Compound; Symmetry; System; Method; Atomic volume [Å³/atom]
KNaTiWN4; No. 82; -; DFT-r2SCAN; 16.1
InAl3P2Sb2; No. 8; +1% biaxial strain parallel to (001); DFT-r2SCAN; 26.2
CuNbAl2; No. 123; -; DFT-r2SCAN; 14.8
Sb2AlAs3; No. 164; -; DFT-r2SCAN; 22.4